Relaxed structures from a DFT study of a free-standing 1.49 nm thick (110) film of AuAl2 (Fm-3m); 7 atomic layers

They can include metastable forms, forms that only their symmetry keeps from distorting, and reference structures, such as a clean host or a free molecule. Many lattices were held, and may come from another functional.

A film (14 Al and 7 Au atoms), relaxed in PBEsol:
21
Lattice="4.2457 0 0 0 6.0043 0 0 0 27.7" pbc="T T F"
Al 0 1.507 7.498
Au 2.123 3.002 7.539
Al 0 4.497 7.498
Au 0 0 9.633
Al 2.123 1.49 9.614
Al 2.123 4.514 9.614
Al 0 1.511 11.743
Au 2.123 3.002 11.724
Al 0 4.493 11.743
Au 0 0 13.85
Al 2.123 1.502 13.85
Al 2.123 4.503 13.85
Al 0 1.511 15.957
Au 2.123 3.002 15.976
Al 0 4.493 15.957
Au 0 0 18.067
Al 2.123 1.49 18.086
Al 2.123 4.514 18.086
Al 0 1.507 20.202
Au 2.123 3.002 20.161
Al 0 4.497 20.202

A film (14 Al and 7 Au atoms), relaxed in r2SCAN:
21
Lattice="4.2457 0 0 0 6.0043 0 0 0 27.7" pbc="T T F"
Al 0 1.51 7.503
Au 2.123 3.002 7.533
Al 0 4.494 7.503
Au 0 0 9.628
Al 2.123 1.489 9.613
Al 2.123 4.516 9.613
Al 0 1.517 11.743
Au 2.123 3.002 11.718
Al 0 4.487 11.743
Au 0 0 13.85
Al 2.123 1.51 13.85
Al 2.123 4.494 13.85
Al 0 1.517 15.957
Au 2.123 3.002 15.982
Al 0 4.487 15.957
Au 0 0 18.072
Al 2.123 1.489 18.087
Al 2.123 4.516 18.087
Al 0 1.51 20.197
Au 2.123 3.002 20.167
Al 0 4.494 20.197
